Task: estimate the PBEsol on rescaled r2SCAN geometries result for the V_Pt–F complex in cubic PtAl2 (Fm-3m) (remark: not checked against measurements; a lower, broken-up form of the interstitial isn't counted).
Answer: common logarithm of the vacancy content per matrix atom that puts half of the F in F–vacancy complexes at 100 °C -31.4, common logarithm of the vacancy content per matrix atom that puts half of the F in F–vacancy complexes at 400 °C -17.6 and common logarithm of the vacancy content per matrix atom that puts half of the F in F–vacancy complexes at 800 °C -11.2

Task: estimate the r2SCAN+rVV10 on rescaled r2SCAN geometries result for the V_Ta–F complex in hexagonal TaSi2 (P6222) (remark: not checked against measurements).
Answer: common logarithm of the vacancy content per matrix atom that puts half of the F in F–vacancy complexes at 100 °C -33.6, common logarithm of the vacancy content per matrix atom that puts half of the F in F–vacancy complexes at 400 °C -19.0 and common logarithm of the vacancy content per matrix atom that puts half of the F in F–vacancy complexes at 800 °C -12.2

Task: estimate the PBEsol on rescaled r2SCAN geometries result for the bound vacancy–fluorine pair in cubic W (Im-3m) (remark: not checked against measurements).
Answer: common logarithm of the vacancy content per matrix atom that puts half of the F in F–vacancy complexes at 100 °C -57.3, common logarithm of the vacancy content per matrix atom that puts half of the F in F–vacancy complexes at 400 °C -32.3 and common logarithm of the vacancy content per matrix atom that puts half of the F in F–vacancy complexes at 800 °C -20.7

Q: What does RPBE on rescaled r2SCAN geometries give for the bound vacancy–fluorine pair in cubic Cu (Fm-3m) (remark: not checked against measurements; it has a very soft mode at the vacancy, so its vibrations are rough)?
A: The common logarithm of the vacancy content per matrix atom that puts half of the F in F–vacancy complexes at 100 °C is -27.5, the common logarithm of the vacancy content per matrix atom that puts half of the F in F–vacancy complexes at 400 °C is -16.1 and the common logarithm of the vacancy content per matrix atom that puts half of the F in F–vacancy complexes at 800 °C is -10.9.

Task: estimate the PBEsol on rescaled r2SCAN geometries result for the V_Al–F complex in tetragonal TiAl3 (I4/mmm) (lowest-energy Al site) (remark: not checked against measurements).
Answer: common logarithm of the vacancy content per matrix atom that puts half of the F in F–vacancy complexes at 100 °C -25.2, common logarithm of the vacancy content per matrix atom that puts half of the F in F–vacancy complexes at 400 °C -14.3 and common logarithm of the vacancy content per matrix atom that puts half of the F in F–vacancy complexes at 800 °C -9.3

Q: What does PBEsol on rescaled r2SCAN geometries give for F trapped at a vacancy in Rh (Fm-3m) (remark: not checked against measurements)?
A: The common logarithm of the vacancy content per matrix atom that puts half of the F in F–vacancy complexes at 100 °C is -51.6, the common logarithm of the vacancy content per matrix atom that puts half of the F in F–vacancy complexes at 400 °C is -29.6 and the common logarithm of the vacancy content per matrix atom that puts half of the F in F–vacancy complexes at 800 °C is -19.4.

Q: What does PBEsol on rescaled r2SCAN geometries give for the V_Ru–F complex in cubic RuAl (Pm-3m) (remark: not checked against measurements)?
A: The common logarithm of the vacancy content per matrix atom that puts half of the F in F–vacancy complexes at 100 °C is -43.2, the common logarithm of the vacancy content per matrix atom that puts half of the F in F–vacancy complexes at 400 °C is -24.3 and the common logarithm of the vacancy content per matrix atom that puts half of the F in F–vacancy complexes at 800 °C is -15.6.

Task: estimate the PBEsol on rescaled r2SCAN geometries result for F trapped at a vacancy of Mo in Mo3Si (Pm-3n) (remark: not checked against measurements).
Answer: common logarithm of the vacancy content per matrix atom that puts half of the F in F–vacancy complexes at 100 °C -46.4, common logarithm of the vacancy content per matrix atom that puts half of the F in F–vacancy complexes at 400 °C -25.9 and common logarithm of the vacancy content per matrix atom that puts half of the F in F–vacancy complexes at 800 °C -16.4

Q: What does PBEsol on rescaled r2SCAN geometries give for the V_Ti–F complex in orthorhombic TiSi2 (Fddd) (remark: not checked against measurements)?
A: The common logarithm of the vacancy content per matrix atom that puts half of the F in F–vacancy complexes at 100 °C is -26.4, the common logarithm of the vacancy content per matrix atom that puts half of the F in F–vacancy complexes at 400 °C is -14.8 and the common logarithm of the vacancy content per matrix atom that puts half of the F in F–vacancy complexes at 800 °C is -9.5.

Q: What does RPBE on rescaled r2SCAN geometries give for the bound vacancy–fluorine pair in cubic Ag (Fm-3m) (remark: not checked against measurements; it has a very soft mode at the vacancy, so its vibrations are rough)?
A: The common logarithm of the vacancy content per matrix atom that puts half of the F in F–vacancy complexes at 100 °C is -17.6, the common logarithm of the vacancy content per matrix atom that puts half of the F in F–vacancy complexes at 400 °C is -10.9 and the common logarithm of the vacancy content per matrix atom that puts half of the F in F–vacancy complexes at 800 °C is -7.8.

Task: estimate the RPBE on rescaled r2SCAN geometries result for the V_N–F complex in cubic TiN (Fm-3m) (remark: not checked against measurements).
Answer: common logarithm of the vacancy content per matrix atom that puts half of the F in F–vacancy complexes at 100 °C -74.6, common logarithm of the vacancy content per matrix atom that puts half of the F in F–vacancy complexes at 400 °C -41.8 and common logarithm of the vacancy content per matrix atom that puts half of the F in F–vacancy complexes at 800 °C -26.6